DFT results

| Crystal | Symmetry | Case | Functional | Result |
|---|---|---|---|---|
| TaRu2RhAl2 | P4mm | neutral Rh-on-Al antisite (Rh_Al) (next to 5 Al, 4 Rh, 4 Ru and 1 Ta), periodic cell with 48 atoms | GGA-PBEsol | density of states within about 0.4 eV of the Fermi energy 0.597 states/eV per atom |
| Zr5Ge4 | P6_3/mcm | Nb-for-Zr substitution (Nb_Zr) (8-fold site), 1 of 20 replaced | r²SCAN+SOC | density of states within about 0.4 eV of the Fermi energy 0.435 states/eV per atom |
| Sr2ZnPBi | Cmc2_1 | (100) slab, 8.8 Å thick | GGA-PBEsol | valence band maximum below the vacuum level 3.5 eV |
| Sn3Si5C6Ge2 | R3m | N-for-C substitution (N_C) (site 3 of 6), 16.7% N substitution | optB88-vdW | density of states within about 0.4 eV of the Fermi energy 0.212 states/eV per atom |
| In3Cu2Co2Sb3 | P3m1 | (11-20) slab, 6.2 Å thick | GGA-PBEsol | average distance from each atom to its closest neighbor 2.518 Å; extent of the slab's atomic coordinates along the surface normal 5.696 Å; shortest interatomic contact 2.415 Å |
| Mn3Co | P6_3/mmc | - | GGA-PBEsol | density of states within about 0.2 eV of the Fermi energy 1.124 states/eV per atom |
| InGa4P4As | R3m | (11-20) slab, 5.9 Å thick | HSE | computed Eg (direct) 1.251 eV |
| SrLaAuSTe2 | Cmcm | (010) slab, 21.6 Å thick | HSE | computed VBM–CBM gap 1.3 eV |